DFT results

AgIn4 [I4/m] by r2SCAN (remark: doubtful: it includes the strain energy of another functional's geometry) -> formation energy per atom 0.04 eV/atom
monoclinic Zr$_{2}$Ti$_{2}$MoC$_{4}$ [No. 8] by r2SCAN -> formation energy per atom -0.79 eV/atom
tetragonal Pt$_{2}$AuCu$_{5}$ [No. 139] by r2SCAN -> formation energy per atom -0.12 eV/atom
trigonal Ba$_{3}$Fe$_{2}$PbO$_{9}$ [No. 164] by r2SCAN -> formation energy per atom -2.11 eV/atom
Ca6Cu2PdAu3 [Cmmm] by r2SCAN -> formation energy per atom -0.52 eV/atom
monoclinic Zr$_{5}$NbB$_{5}$ [No. 12] by r2SCAN -> formation energy per atom -0.51 eV/atom
elpasolite Cs$_{2}$NaLaBr$_{6}$ [No. 225] by SevenNet-l3i5+D3(BJ) (machine-learned potential) -> formation energy per atom -2.09 eV/atom
BeZnGe2As4 [I-4] by r2SCAN -> formation energy per atom -0.24 eV/atom
tetragonal Ca$_{4}$Co$_{4}$BC$_{3}$ [No. 107] by PBEsol -> formation energy per atom -0.22 eV/atom
MoWPt4Ni3 [Cm] by PBEsol -> formation energy per atom -0.28 eV/atom
Mn3Pd7 [C2/m] by PBEsol (remark: not the ground state) -> formation energy per atom -0.17 eV/atom
orthorhombic Ta$_{2}$Ni$_{5}$ [No. 72] by MS0 (remark: doubtful: it includes the strain energy of another functional's geometry) -> formation energy per atom -0.24 eV/atom
trigonal PdNiCuIn$_{2}$ [No. 156] by TM (remark: doubtful: it includes the strain energy of another functional's geometry) -> formation energy per atom -0.20 eV/atom
cubic VIrCoAl [No. 216] by SevenNet-0 (machine-learned potential) -> formation energy per atom -0.62 eV/atom
tetragonal Hf$_{6}$MoAl [No. 139] by PBEsol -> formation energy per atom -0.10 eV/atom
orthorhombic ordered CdSn$_{2}$Se$_{0.5}$S$_{2.5}$ [No. 38] by rev-vdW-DF2 -> formation energy per atom -0.55 eV/atom
monoclinic NbAl$_{4}$ [No. 8] by PBEsol -> formation energy per atom -0.19 eV/atom
orthorhombic NbMoTi$_{2}$O$_{8}$ [No. 21] by r2SCAN -> formation energy per atom -2.88 eV/atom
monoclinic Ag$_{8}$Sn$_{3}$ [No. 12] by LDA (remark: doubtful: it includes the strain energy of another functional's geometry) -> formation energy per atom 0.01 eV/atom
orthorhombic Sc$_{4}$TaN$_{5}$ [No. 71] by LDA (remark: doubtful: it includes the strain energy of another functional's geometry) -> formation energy per atom -2.47 eV/atom
tetragonal Hf$_{5}$VRu$_{4}$ [No. 123] by PBEsol (remark: not the ground state; doubtful) -> formation energy per atom -0.57 eV/atom
hexagonal YNiSn [No. 189] by r2SCAN -> formation energy per atom -0.70 eV/atom
tetragonal Si$_{5}$CGe$_{4}$ [No. 82] by PET-MAD-S 1.6 (machine-learned potential) -> formation energy per atom 0.08 eV/atom
rhombohedral Co$_{3}$CuAl$_{3}$ [No. 160] by PBEsol (remark: doubtful) -> formation energy per atom -0.06 eV/atom